Simulation summary

formula & symmetry & expt. & method & remark & ΔE_f [eV per atom] \\
\hline
Li2Ta3 & I4/mmm & - & DFT (PBEsol) & - & 0.36 \\
GaZrSc2 & P4/mmm & - & DFT (r2SCAN) & - & -0.36 \\
Na2K2SeTe & P4mm & - & SCAN & - & -1.21 \\
P2S & P21/m & P4S2 (phase not stated): formation enthalpy -104 kJ/mol, or -0.1796 eV/atom (298 K) & rev-vdW-DF2 & - & -0.11 \\
SiSe2 & I4/mcm & SiSe2 (phase not stated): formation enthalpy -177.6 kJ/mol (single crystal, 298.15 K, fluorine combustion calorimetry) & HSE06+D3(BJ) & - & -0.45 \\
Al2Ru & I4/mmm & - & DFT (r2SCAN) & - & -0.75 \\
TiPdCuAu & I-4m2 & - & SevenNet-0 (machine-learned potential) & - & -0.43 \\
Pt5Ti & Cmmm & - & DFT-LDA & doubtful: it includes the strain energy of another functional's geometry & -0.62 \\
La2RhGa & P4/mmm & - & DFT (PBEsol) & - & -0.55 \\
BaCaSn3O8 & Cm & - & DFT (r2SCAN) & - & -2.28 \\
PtNa2P2 & Cmcm & - & DFT (r2SCAN) & - & -0.56 \\
Pd3Se2 & R32 & - & WC & - & -0.21 \\
ScSbSe3 & P21/m & - & HSE06+D3(BJ) & - & -1.12 \\
In4N2PBi & P3m1 & - & MS1 & - & 0.22 \\
ZrMo2S3Te3 & P3m1 & - & r2SCAN+rVV10 & - & -0.69 \\
PtW & Pmma & - & TM & - & -0.22 \\
InHf2N & R3m & - & PET-OMAD-S (machine-learned potential) & - & -1.13 \\
HfZn3Ga3 & R-3m & - & PET-MAD-S 1.6 (machine-learned potential) & - & -0.18 \\
CsTlTe & P3m1 & - & SevenNet-0 (machine-learned potential) & doubtful: it relaxed to a cell whose proportions differ from the given one's by over 8% & -0.71 \\
NaKTeBr2Cl4 & C2 & - & rMS-RPBEl & - & -1.11 \\
Zn4Se2STe & Cm & - & N12 & - & -0.57 \\
Cu4LaSrSi4 & Cmmm & - & TPSS & doubtful: it includes the strain energy of another functional's geometry & -0.45 \\
Cd2HgZn3Se6 & P3m1 & - & r2SCAN+SOC & - & -0.69 \\
HfMo4Se9Te & P3m1 & - & DFT (r2SCAN) & doubtful: it includes the strain energy of another functional's geometry & -0.57 \\
HfTaPd10 & C2/m & - & DFT-LDA & doubtful: it includes the strain energy of another functional's geometry & -0.52 \\
AuRb2As & Cmcm & - & DFT (PBEsol) & - & -0.46 \\
GaAl2InPSb3 & Cm & - & PET-OMat-S (machine-learned potential) & - & -0.17 \\
VNbC & I-42d & - & optB88-vdW & doubtful: it includes the strain energy of another functional's geometry & -0.46 \\
SnBeGe2P4 & I-4 & - & DFT-LDA & doubtful: it includes the strain energy of another functional's geometry & 0.03 \\
alpha-NaFeO2-type HfSrN2 & R-3m & - & DFT-LDA & doubtful: it includes the strain energy of another functional's geometry & -1.81 \\
WMo2S5Se & P3m1 & - & DFT-LDA & doubtful: it includes the strain energy of another functional's geometry & -1.01 \\
Ni5CuAl6 & Immm & - & BEEF-vdW & - & -0.42 \\